DFT results

PBEsol ΔSCF on r2SCAN+rVV10 geometries run on clean W(110), Ga atom (in C2H6Ga; bonded to 2 C, and to 4 W of the surface) of the adsorbed product of the step GaMe3 → GaMe2* + Me*, surface concentration Γ = 0.88 nm⁻² (remark: its lab check passed, but had no case like this; its calibration, in a metal, may not carry over; the product may have lower forms) finished: core-level Ga 2p3/2 binding energy (from the Fermi level, calibrated to one measured line) = 1116.09 eV
HSE06 ΔSCF on r2SCAN+rVV10 geometries run on pristine GaN(101̄0), surface Ga atom (bonded to 3 N, and to N of the adsorbate; level with the adsorbate-free surface's top heavy atom; Ga-N 1.92 to 1.96 Å, Ga-adsorbate N 1.96 Å) beside intact adsorbed Ti(NMe2)4, surface concentration Γ = 1.01 nm⁻² (remark: its lab check passed, but had no case like this; partly dissociated, with a bond stretched by over 18%; its calibration, in a metal, may not carry over) finished: core-level Ga 2p3/2 binding energy (from the vacuum level of the adsorbate-free surface, calibrated to one measured line) = 1121.96 eV
HSE06 ΔSCF on r2SCAN+rVV10 geometries run on pristine GaAs(110), surface Ga atom (bonded to 3 As, and to C of the adsorbate; 0.3 Å below the adsorbate-free surface's top heavy atom) beside intact adsorbed MgCp2, surface concentration Γ = 0.74 nm⁻² (remark: its lab check passed, but had no case like this; partly dissociated, with a bond stretched by over 18%; its calibration, in a metal, may not carry over) finished: core-level Ga 2p3/2 binding energy (from the vacuum level of the adsorbate-free surface, calibrated to one measured line) = 1121.77 eV
PBEsol ΔSCF on r2SCAN+rVV10 geometries run on clean β-Ga₂O₃(010) surface, surface Ga atom (bonded to 5 O; 1.8 Å below the adsorbate-free surface's top heavy atom) beside reacted SiH2Cl2 (split into SiH2 (on O) and 2 × Cl (on Ga)), surface concentration Γ = 0.73 nm⁻² (remark: its lab check passed, but had no case like this; the surface is metastable, as it has a lower form; its calibration, in a metal, may not carry over; other products may be lower) finished: core-level Ga 2p3/2 binding energy (from the vacuum level of the adsorbate-free surface, calibrated to one measured line) = 1123.56 eV